DFT results

Crystal & Case & Functional & Mean Ti–F bond distance [Å] & Mean titanium–oxygen distance for coordinated OH⁻ [Å] & Ti–water bond distance (avg.) [Å] & H-bond count with outer waters (solute as donor) & Number of hydrogen bonds donated to the solute by outer-shell water molecules \\
\hline
aqueous [TiF2(OH)3(H2O)]⁻ ion & octahedral structure, 2S + 1 = 1 & B3LYP-D4/C-PCM with 12 explicit outer waters & 1.961 & 1.860 & 2.506 & 5 & 8 \\